| crystal | space group | case | functional | remark | result |
|---|---|---|---|---|---|
| BaMnNiAs<sub>2</sub> | I-4m2, no. 119 | parallel spin alignment | BEEF-vdW | - | electronic density of states near the Fermi level (within about 0.4 eV) 0.638 states/eV per atom; DOS spin polarization near E<sub>F</sub> 42.05 %; highest spin moment of any atom 3.262 Bohr magnetons |
| Ti<sub>8</sub>CoIr | P2<sub>1</sub>/m, no. 11 | +1.5% shear, axes [001] and [100] | LDA | - | electronic density of states near the Fermi level (within about 0.4 eV) 1.323 states/eV per atom |
| SrCoPdO<sub>6</sub> | P-31m, no. 162 | uniaxial [0001] strain of +2%, laterally clamped | PBEsol | doubtful: a missing or small moment may come from starting with too little spin, or none | electronic density of states near the Fermi level (within about 0.4 eV) 0.690 states/eV per atom; DOS spin polarization near E<sub>F</sub> -20.30 % |
| ordered La<sub>4</sub>AsTe<sub>2</sub>Se<sub>0.5</sub>S<sub>0.5</sub> | C2/m, no. 12 | - | r²SCAN+SOC | - | electronic density of states near the Fermi level (within about 0.4 eV) 0.474 states/eV per atom |
| VSiC<sub>2</sub> | P3m1, no. 156 | - | LDA | - | electronic density of states near the Fermi level (within about 0.4 eV) 0.393 states/eV per atom |
| Al<sub>2</sub>BN<sub>2</sub>As | P3m1, no. 156 | fixed Al<sub>2</sub>BN<sub>2</sub>P cell | HSE06 | - | electronic density of states near the Fermi level (within about 0.4 eV) 0.110 states/eV per atom |
| Ru<sub>2</sub>Co<sub>11</sub>NiZn<sub>2</sub> | I4/mmm, no. 139 | +2% biaxial strain parallel to (001), zero out-of-plane strain | PBEsol | - | electronic density of states near the Fermi level (within about 0.4 eV) 1.579 states/eV per atom; DOS spin polarization near E<sub>F</sub> -29.53 %; highest spin moment of any atom 1.584 Bohr magnetons; half-trace of the in-plane stress tensor (compression negative) 8.499 GPa |
| Pb<sub>7</sub>SiC<sub>4</sub> | P3m1, no. 156 | - | rev-vdW-DF2 | - | electronic density of states near the Fermi level (within about 0.4 eV) 0.317 states/eV per atom |
| CoIrPt4Al8 | C2/m | -2.4% biaxial strain in the (010) plane, other dimensions held | optPBE-vdW | - | electronic density of states near the Fermi level (within about 0.4 eV) 0.185 states/eV per atom |
| YRu<sub>4</sub>Pb<sub>6</sub> | I-42m, no. 121 | - | MS-B86bl | - | electronic density of states near the Fermi level (within about 0.4 eV) 0.700 states/eV per atom |
| C10H12Cl2AgN4O2 | P-1 | at 1.5 gigapascals | LDA | doubtful: the average over energy may be far from the value at the Fermi level itself, and can even change the other way | electronic density of states near the Fermi level (within about 0.4 eV) 0.087 states/eV per atom |
| Mn<sub>2</sub>Ni<sub>3</sub>Zn | P-3m1, no. 164 | - | r2SCAN | - | electronic density of states near the Fermi level (within about 0.4 eV) 0.396 states/eV per atom; DOS spin polarization near E<sub>F</sub> -21.07 %; highest spin moment of any atom 3.781 Bohr magnetons |
| Rh<sub>4</sub>Ni<sub>3</sub>PtGe<sub>4</sub> | P-43m, no. 215 | at p = 6 GPa | vdW-DF-cx | - | electronic density of states near the Fermi level (within about 0.4 eV) 0.443 states/eV per atom |
| SrPbHfNbO<sub>6</sub> | P4/nmm, no. 129 | fixed BaPbHfNbO<sub>6</sub> cell | r2SCAN | - | electronic density of states near the Fermi level (within about 0.4 eV) 0.368 states/eV per atom |
| Sc<sub>5</sub>Ni | P6<sub>3</sub>/mmc, no. 194 | - | OFR2 | - | electronic density of states near the Fermi level (within about 0.4 eV) 1.640 states/eV per atom |
| TaMoW<sub>2</sub>Co<sub>8</sub> | P3m1, no. 156 | - | BEEF-vdW | doubtful: the average over energy may be far from the value at the Fermi level itself, and can even change the other way | electronic density of states near the Fermi level (within about 0.4 eV) 1.584 states/eV per atom |
| NbCr<sub>5</sub>Mo<sub>6</sub> | Immm, no. 71 | - | PBEsol | - | electronic density of states near the Fermi level (within about 0.4 eV) 0.669 states/eV per atom |
| Ti6MoCu | I4/mmm | - | r2SCAN | - | electronic density of states near the Fermi level (within about 0.4 eV) 1.194 states/eV per atom |
| VHf3S4Te4 | P3m1 | +3.6% shear strain between [11-20] and [0001] | r2SCAN | doubtful: the cells may differ in a second way, such as a distortion that only some of them made, so their differences needn't come from the stated change | electronic density of states near the Fermi level (within about 0.4 eV) 0.308 states/eV per atom; DOS spin polarization near E<sub>F</sub> 35.10 %; highest spin moment of any atom 1.577 Bohr magnetons |
| NbSnPt2S8 | P2/m | - | rVV10 | - | electronic density of states near the Fermi level (within about 0.4 eV) 0.243 states/eV per atom; arithmetic mean of the Voigt and Reuss shear moduli 28.16 GPa; polycrystalline Young's modulus (Hill) 70.03 GPa; VRH Poisson's ratio 0.243 |
| C<sub>6</sub>H<sub>10</sub>Te<sub>6</sub> | C2, no. 5 | at p = 6 GPa | r²SCAN+D3(BJ) | - | electronic density of states near the Fermi level (within about 0.4 eV) 0.149 states/eV per atom |
| CoIn3 | P42/mnm | +2.25% uniaxial strain along [110], other dimensions held | optPBE-vdW | doubtful: the average over energy may be far from the value at the Fermi level itself, and can even change the other way | electronic density of states near the Fermi level (within about 0.4 eV) 0.483 states/eV per atom |
| V<sub>2</sub>Co<sub>3</sub>NiSi<sub>6</sub> | R3m, no. 160 | - | PBEsol | - | electronic density of states near the Fermi level (within about 0.4 eV) 0.443 states/eV per atom |
| Cr<sub>2</sub>C | Fddd, no. 70 | - | MGGAC | - | electronic density of states near the Fermi level (within about 0.4 eV) 0.739 states/eV per atom |
| VPt<sub>2</sub>S<sub>2</sub>Se<sub>4</sub> | P-3m1, no. 164 | spin-unpolarized | r2SCAN | - | electronic density of states near the Fermi level (within about 0.4 eV) 0.552 states/eV per atom |
| LaCuSb<sub>2</sub>O<sub>7</sub>Cl | P4/mmm, no. 123 | at p = 3 GPa | r2SCAN | doubtful: the average over energy may be far from the value at the Fermi level itself, and can even change the other way | electronic density of states near the Fermi level (within about 0.4 eV) 0.094 states/eV per atom |
| Ti3W3Al2C4 | P3m1 | +1.6% uniaxial strain along [0001] | LAK | - | electronic density of states near the Fermi level (within about 0.4 eV) 0.374 states/eV per atom |
| ordered TiTa<sub>0.5</sub>Nb<sub>0.5</sub>NiAl<sub>5</sub> | I4/mmm, no. 139 | - | PBEsol | - | electronic density of states near the Fermi level (within about 0.4 eV) 0.776 states/eV per atom; DOS spin polarization near E<sub>F</sub> 2.26 %; highest spin moment of any atom 0.353 Bohr magnetons |
| Sr<sub>8</sub>InN<sub>4</sub> | R-3m, no. 166 | - | TM | doubtful: the average over energy may be far from the value at the Fermi level itself, and can even change the other way | electronic density of states near the Fermi level (within about 0.4 eV) 0.449 states/eV per atom |
| CuCr<sub>5</sub>Se<sub>8</sub> | F-43m, no. 216 | biaxially strained by +2.4% in the (001) plane | WC | - | electronic density of states near the Fermi level (within about 0.4 eV) 0.297 states/eV per atom; DOS spin polarization near E<sub>F</sub> 90.98 %; highest spin moment of any atom 3.482 Bohr magnetons |
| Cr<sub>3</sub>Rh<sub>13</sub> | Amm2, no. 38 | at p = 8 GPa | PBEsol | doubtful | electronic density of states near the Fermi level (within about 0.4 eV) 1.147 states/eV per atom; DOS spin polarization near E<sub>F</sub> 0.45 %; highest spin moment of any atom 1.031 Bohr magnetons |
| MoNbCN | P4/mmm, no. 123 | - | r2SCAN | - | electronic density of states near the Fermi level (within about 0.4 eV) 0.564 states/eV per atom |